| Crystal | System | Functional | Remark | Stable charge state across the In0.5Ga0.5As band gap [e] |
|---|---|---|---|---|
| an As vacancy with added S near the interface of Al2O3 on cation-terminated In0.5Ga0.5As(001) | 2.0 Å into the In0.5Ga0.5As from interface 1, the upper cation-terminated (001) face of In0.5Ga0.5As against Al2O3 | TASK | one site in one model; shallow levels aren't counted | 1 |